Simulation summary

Crystal  Space group  Case  Method  Remark  Result
an adatom of H on free-standing monolayer BiOCl  -  -  dielectric-dependent range-separated hybrid r²SCAN  a further charge may be stable  upper limit of the stable charge-state range 0.00 e; q_min (stable charge states) -1 e
2×1-reconstructed Si0.5Ge0.5(100) with one H on each dimer atom, modified by adding O at 13.1 per nm²  -  recoil ejection of H from the surface, single recoil event of 6.822 eV, outermost H knocked outward at 0° to the surface normal, 1 H-O bond to the substrate, 1.22 nm² supercell at 0 K  r²SCAN molecular dynamics  -  height gained by the hydrogen atom after 1.53 fs 0.54 Å; height gained by the hydrogen atom after 3.34 fs 1.04 Å; height gained by the hydrogen atom after 6.22 fs 1.52 Å; height gained by the hydrogen atom after 12.96 fs 2.01 Å
amorphous Ga-Zn-O with Ga:Zn = 5:1  -  Ga atom (bonded to 4 O; to 6 O without the defect; 2.53 Å from the defect) at interstitial H (charge -1; as a hydroxyl; nearest metals Ga at 2.5 Å, Ga at 2.5 Å, Ga at 2.5 Å, Zn at 2.6 Å and Ga at 3.2 Å)  LAK on r²SCAN geometries  such values missed their lab check; a learned potential made the glass; metals trap two of the electrons  nuclear quadrupole coupling constant C_Q of ⁷¹Ga 24.9 MHz
wurtzite GaN  P63mc  Ge on Ga's site next to a vacancy of N, net spin 1 μB at charge +1 and 0 μB at charge 0  DD-r²SCAN + one-dimensional multiphonon theory with HSE06 coupling  other routes probably dominate; such values missed their lab check badly, and real capture can be far faster  direct MPE electron capture cross section at 300 K (initial charge +1) 3.3e-15 cm²
amorphous In-Zn-O with In:Zn = 1:3  -  O atom (bonded to 1 In and 2 Zn; to 2 In and 2 Zn without the defect; 1.84 Å from the defect) at interstitial H (charge +1; as a hydroxyl; nearest metals Zn at 2.4 Å, Zn at 2.4 Å, Zn at 2.6 Å, Zn at 2.6 Å and In at 2.6 Å)  LAK on r²SCAN geometries  such values missed their lab check; a learned potential made the glass  ¹⁷O quadrupole coupling constant (C_Q) 3.00 MHz
hydroxylated (101) face of α-cristobalite SiO2 with 4.9 OH nm⁻² present as single silanols  -  band of the O-H stretch of weakly hydrogen-bonded OH bonded to Hf and Si (one mode per cell) at the reacting site after the step O-HfBr3* + NH3 → O-HfBr2(NH2)* + HBr (earlier: HfBr4 binds at O-H and loses Br as HBr), cell covering 1.6 square nanometres  r²SCAN+rVV10  such values missed their lab check in r2SCAN+rVV10; the product may have lower forms  harmonic frequency 3659 cm-1; harmonic wavenumber with deuterium substituted for hydrogen 2664 cm-1
surface decomposition of AlH2(acac)* to AlH(acac)* + H* on Co(0001)  -  acac: acetylacetonate  rev-vdW-DF2  -  breaking Al-H bond distance at the TS 2.19 Å; rigid-slab imaginary frequency at the first-order saddle point, given as a positive number 403 cm-1; net Bader charge of the adsorbate at the transition state -0.13 e
single Pd adatom at an A step (with a square microfacet) of Ru(0001)  -  -  DFT (PBEsol)  the same calculation in r2SCAN+rVV10 missed its lab check on barriers  activation energy for adatom hopping on the upper terrace 0.195 eV; activation energy for adatom hopping along the foot of the step 0.604 eV; energy barrier for an adatom at the upper step edge to hop down to the lower terrace 0.714 eV; additional step-edge barrier for hopping down, taken as descent saddle energy minus terrace saddle energy 0.468 eV; push-out barrier for step descent, from the upper edge 1.039 eV; additional step-edge barrier for exchange descent, taken as descent saddle energy minus terrace saddle energy 0.793 eV
clean Rh(111)  -  band of the skeletal bend at N bonded to two C and two Rh (mixed with the skeletal bend at Rh bonded to N and 9 Rh; the lower in wavenumber of 2 such; one mode per cell) at the reacting site before the step NMe2* + H* → HNMe2 (earlier: HNMe2 dissociates at a bond to H), cell covering 1.0 square nanometres  rev-vdW-DF2  not checked against measurements  integrated IR absorption intensity per cell, polarised along the surface normal 0.0 km/mol
vitreous GeSe2  -  one CH4 molecule, at the migration bottleneck of one glass model, centred 1.84 Å from the nearest atom before gas insertion, tightest contact 2.52 Å from guest H to host Se  PBE0-D3(BJ) on r²SCAN+rVV10 geometries  not checked against measurements; a learned potential made the glass; the gas only turns or shifts at the saddle; the barrier is only a lower bound for its path; a lower path may be missing; counted from a lower form of the glass  percolation barrier for diffusion through the glass, measured from the deepest site 1.20 eV
pristine m-ZrO2(001)  -  ordered monolayer of the sulfonic acid C8H18O3S (R-SO3H → RSO3* + H*, R = octyl, H* on a surface anion)  rev-vdW-DF2  not checked against measurements; the surface may rebuild to a lower form; a small difference, which magnifies errors; at one density or more, includes a rearrangement of the surface  grafting energy per additional molecule between grafting densities of 2.48 and 3.73 nm⁻² (negative = favourable) -3.2 eV
amorphous In-Ga-Zn oxide (In:Ga:Zn = 2:3:1)  -  O atom (bonded to 1 In and 2 Ga at 1.87 to 2.26 Å), defect-free, quenched sample 3  r²SCAN with semicore states  such values missed their lab check; a learned potential made the glass; the sign means little, as η is near 1  ¹⁷O quadrupole coupling constant (C_Q) -3.14 MHz